Calculated properties

cubic SiC (3C, F-43m) with 6.25% of the silicon atoms replaced by antimony (3.0×10²¹ cm⁻³) (periodic array of neutral dopants, at the undoped r2SCAN lattice, no spin-orbit coupling) was studied in LAK on r2SCAN geometries (remark: the same calculation in HSE06 missed its lab check), where its optical effective mass (undoped host with as many electrons in rigid bands) equals 0.419 m_e and its unscreened plasma energy (undoped host with as many electrons in rigid bands) equals 3.15 eV.
polar orthorhombic (Pca21) Hf0.5Zr0.5O2 with Mg on 3.12% of the cation sites and compensating vacancies on 1.56% of the O sites ((111) film at +2% biaxial strain, one quasi-random Zr16Hf15MgO63 cell, uniform polarization reversal through the tetragonal structure) was studied in r2SCAN+rVV10, where its mean travel of the anions relative to the cations equals 0.490 Å and its effective charge of an anion over its travel equals -1.95 e.
Within PBE0-D3(BJ)//ωB97X-D3(BJ), the gas-phase dissociative ionization e⁻ + Sc(NH2) → Sc⁺ + NH2 + 2 e⁻ (remark: not checked against measurements) is found to have a thermochemical threshold energy at 0 K of 9.97 eV.
A substitutional gallium atom complexed with an iron interstitial in diamond cubic Si (charge +1, spin 2, about Cs symmetry, nucleus: Fe with 1 Ga at 2.43 Å and 9 Si at 2.46 to 2.89 Å, part of the defect and with the most spin) was studied in DD-PBE0 on HSE06 geometries, where its net spin on the atom (in its Voronoi cell) equals 2.786 electrons.
Within HSE, a vacancy of Ga in beta-Ga2O3 (C2/m) (charge -2, spin 1/2, on the Ga site with 4 O at a mean 1.84 Å, about Cs symmetry, nucleus: Ga with 6 O at 1.92 to 2.05 Å, part of the defect, 3.64 Å from the atom with the most spin) (remark: the state is in doubt; the isotropic part lacks core polarization) is found to have an isotropic ⁶⁹Ga hyperfine coupling a of -1.34 MHz and an axial ⁶⁹Ga hyperfine coupling b (A∥ = a + 2b) of 0.40 MHz.
gaseous WSCl3 (name: trichlorosulfidotungsten) was studied in binary-encounter-Bethe (BEB) theory on Hartree-Fock orbitals with an ωB97M-V threshold (remark: not checked against measurements; Hartree-Fock's electronic state may differ from DFT's), where its total electron-impact ionization cross section at 10 eV equals 0.184 Å², its total electron-impact ionization cross section at 12 eV equals 0.459 Å², its total electron-impact ionization cross section at 15 eV equals 1.94 Å², its total electron-impact ionization cross section at 20 eV equals 6.05 Å², its total electron-impact ionization cross section at 30 eV equals 11.3 Å² and its total electron-impact ionization cross section at 50 eV equals 15.5 Å².
F adatom on a freestanding 1T-phase PtSe2 monolayer was studied in HSE (remark: a hybrid suits the metal reservoir poorly; not checked against measurements), where its formation energy when neutral (from F2 gas) equals -1.01 eV.
The reaction O-H* + MoF6 → O-MoF5* + HF (with that O pulled off the surface) on a-HfO2 slab with 6.7 surface OH per nm² (1.19 nm² cell) was studied in rev-vdW-DF2//r2SCAN+rVV10 (remark: not checked against measurements; one patch of a glass that a learned potential made; other bonds change too), where its reaction energy (from the separated reactants to the adsorbed products) equals -1.76 eV, its reaction energy (from the separated reactants to the separated products) equals -1.06 eV and its desorption energy of the gaseous product equals 0.70 eV.